| compound | symmetry | method | formation energy per atom [eV/atom] |
|---|---|---|---|
| Al4Co2Ga | No. 38 | r²SCAN | -0.4 |
| BrFHg4O2 | No. 1 | r²SCAN+rVV10 | -0.6 |
| Al5CrH6O12 | No. 6 | r²SCAN+U | -2.4 |
| F3LiMn | No. 70 | r²SCAN | -3.0 |
| AsNaSn | No. 186 | r²SCAN | -0.4 |
| La2Cu2O5 | I41/amd | r²SCAN | -2.1 |
| Br2N2V | No. 71 | r²SCAN+rVV10 | -0.8 |
| thorium oxide sulfide | No. 129 | HSE06 | -3.2 |